Simulation summary

formula & case & functional & remark & free-surface segregation energy from its most stable form, off the lattice sites beside an empty Co site, in bulk CoSi2 (negative if bound) (solute on the Ru fracture surface) [eV] \\
\hline
Mg on the Co site at the CSL interface between Si-terminated CoSi2(111) and Ru(0001) & one solute atom per 0.86 nm², with Ru strained 2% and 2% to fit a 7:13 surface-cell match at 5.2° rotation & r2SCAN & not checked against measurements; an idealized interface, with no sites tried inside the Ru; the conductor would break within itself first & -2.75 \\